First-principles data

A (110) film of BeOs2Si (about 8 Å thick (on the ordered crystal's own axes), with Cd for the outermost Be) was studied in vdW-DF-cx, where its average DOS within approximately ±0.2 eV of the Fermi level equals 0.740 states/eV per atom.